Calculated properties

When a surface Cu atom (bonded to 9 Cu, and to Mg of the adsorbate; level with the adsorbate-free surface's top heavy atom; one of 3 alike) beside reacted MgCp2 (split into C5H5Mg (on Cu) and C5H5 (on Cu)) on bare Cu(111) slab (coverage 1.14 per nm²) is calculated with PBEsol ΔSCF on r2SCAN+rVV10 geometries (remark: its lab check passed, but had no case like this; other products may be lower), the core-level Cu 2p3/2 binding energy (from the Fermi level, calibrated to one measured line) is 932.76 eV and the core-level Cu 2p3/2 binding-energy shift (relative to the substrate's own line) is -0.05 eV.